DFT results

According to transition-state theory on rev-vdW-DF2//r2SCAN+rVV10, the reaction SiH2Cl2(g) → SiH2Cl* + Cl* (dissociative adsorption) at two bonded surface atoms (bare Ge and bare Ge) on hydrogen-passivated silicon (110) surface outside the reaction site (1.25 nm² slab cell) (remark: r2SCAN+rVV10 missed its lab check on barriers) has a log10 of the rate coefficient in s⁻¹ for crossing the barrier out of the adsorbed state at 800 °C of 9.5 and a log10 of the rate coefficient in s⁻¹ for crossing the barrier out of the adsorbed state at 1000 °C of 9.8.
At the rev-vdW-DF2 on r2SCAN+rVV10 geometries level, the reaction C=C + HF → C(F)-CH of one molecule with one C=C bond in amorphous C96H54 (a-C:H, [H] = 36 at.%) (at one 1.35 Å bond picked for a low transition state, with the attacked C bonded to 3 C, and the double bond's other C to 3 C at angles of 109° and 115° to the bond) (remark: barely checked against measurements; the glass is a bond-switching model; probably about 0.2 eV too low, to judge by coupled cluster on molecules) shows a barrier height ΔE‡ relative to the infinitely separated molecule and glass of 0.60 eV and a transition-state energy above the molecule's lowest state beside the bond of 0.94 eV.
At the rev-vdW-DF2 level, the elementary step WF5* + * → WF4* + F* on tetragonal WSi2(112) with Si termination (remark: this method puts whole depositions too far uphill) shows a reaction energy with each species adsorbed separately of -0.78 eV.
According to r2SCAN-D4//ωB97X-D3(BJ), the gas-phase dissociative electron attachment e⁻ + CH3CHF2 → CHF2⁻ + CH3 (parent molecule: 1,1-difluoroethane) (remark: not checked against measurements) has a thermochemical threshold Eth(0 K) of 3.29 eV.
According to rev-vdW-DF2, a stack of two MoSSe monolayers with opposing dipoles (S-Mo-Se/Se-Mo-S) in the AbA BcB arrangement (notation starts at the bottom, capitals mark anions, subject to a perpendicular field D/ε0, positive when directed upward, structure kept fixed, step is the potential change from the lower vacuum to the upper, net of the bare applied-field drop) (remark: not checked against measurements) has an electrostatic potential difference at 2 V/nm (above minus below, excluding the applied field's own drop) of 2137.8 mV.
According to ωB97M-V with measured sublimation enthalpies and rev-vdW-DF2's formation energy of the solid, the reaction 4/3 AlH3(N(CH3)3)(g) + IrCl(CO)3(g) → IrAl(s) + 1/3 AlCl3(g) + 4/3 N(CH3)3(g) + 3 CO(g) + 2 H2(g) (remark: this method missed its lab check) has a 298 K reaction enthalpy of -1.62 eV.
According to rev-vdW-DF2, the surface reaction cyclo[CCCCHCHCH](a) → CCHCHCHCC(a) on the Ir(111) facet (remark: not checked against measurements) has a reaction energy with each species adsorbed separately of -0.76 eV.
According to r2SCAN+rVV10, the removal of one surface atom as InF3(g) on hydroxyl-terminated cubic bixbyite In2O3(111) carrying 3.4 bridging OH groups per nm², after 2.3 OH groups per nm² were each replaced by one F (lateral cell area of 1.78 nm²) (remark: not checked against measurements; an upper bound) has an energy of removal at the most favourable site found, using surface ligands where any are needed of 8.96 eV.
At the r²SCAN level, Fe_i in α-quartz silicon(IV) oxide (P3221) (net spin moment: 3 μB for charge +1, 4 μB for charge 0, metastable defect configuration for charge 0) (remark: the carrier changes its orbital on the way; such barriers missed their lab check, and real ones can be far lower) shows a classical hole capture barrier at charge 0 from the configuration coordinate diagram of 2.09 eV.
At the rev-vdW-DF2//r2SCAN+rVV10 level, the reaction PH3(g) → PH2* + H* (dissociative adsorption; PH2 goes to the Si atom and H to the Sb atom) at the two atoms of one dimer (bare Si and bare Sb) on clean Si(001) 2×1 (2.36 nm² slab cell) (remark: r2SCAN+rVV10 missed its lab check on barriers; the adsorbed state is at another site) shows an Ea (relative to the adsorbed state) of 1.30 eV.
According to CCSD(T)//ωB97X-D3(BJ), gaseous TiCl3(OH) (name: trichloro(hydroxo)titanium) (remark: not checked against measurements) has a vertical ionization energy of 11.54 eV, an adiabatic ionization energy of 11.03 eV and a vertical electron affinity of 1.66 eV.
At the ωB97M-V//ωB97X-D3(BJ) level, the gas-phase ion-pair formation e⁻ + Ge(dmamp)2 → Ge(dmamp)⁺ + dmamp⁻ + e⁻ (dmamp: 1-dimethylamino-2-methyl-2-propoxo) (remark: not checked against measurements) shows a thermochemical threshold Eth(0 K) of 7.37 eV.